Computed values

PBEsol predicts that Ti2WVO8 in #47 has a formation energy per atom of -2.64 eV atom⁻¹.
r2SCAN predicts that Hf3PbSr2O9 in #123 (remark: doubtful: it includes the strain energy of another functional's geometry) has a formation energy per atom of -3.42 eV atom⁻¹.
SevenNet-l3i5 (machine-learned potential) predicts that Sn2Fe3Mn3 in #187 has a formation energy per atom of 0.04 eV atom⁻¹.
PET-MAD-S 1.6 (machine-learned potential) gives In2AsAlN4 in #121 a formation energy per atom of -0.10 eV atom⁻¹.
r²SCAN+D3(BJ) predicts that Ga5P3Sb2 in #160 (remark: doubtful: it includes the strain energy of another functional's geometry) has a formation energy per atom of -0.31 eV atom⁻¹.
MACE-MPA-0 (machine-learned potential) predicts that Cd3Sn5Se8 in Fmm2 (remark: doubtful: it includes the strain energy of another functional's geometry) has a formation energy per atom of -0.27 eV atom⁻¹.
PET-OMat-S (machine-learned potential) gives CuNaH2S2 in #49 a formation energy per atom of -0.38 eV atom⁻¹.
PBEsol predicts that MnKNaF4 in #107 has a formation energy per atom of -2.45 eV atom⁻¹.
PET-OMat-S (machine-learned potential) gives BiCd3NAs2 in #187 a formation energy per atom of 0.29 eV atom⁻¹.
WC predicts that SnZrSr2O6 in #123 (remark: doubtful: it includes the strain energy of another functional's geometry) has a formation energy per atom of -2.84 eV atom⁻¹.
PBE gives NiCoAlNb in #47 a formation energy per atom of -0.31 eV atom⁻¹.
PBE gives Al3P2Sb in #156 (remark: doubtful: it includes the strain energy of another functional's geometry) a formation energy per atom of -0.41 eV atom⁻¹.